Computed values

crystal  case  theory  shortest adsorbate-to-substrate F–Ru bond distance [angstrom]
atomic F adsorbed on Ru(0001) precovered with 5.9 N per nm²  1.02 nm² cell  rev-vdW-DF2  1.93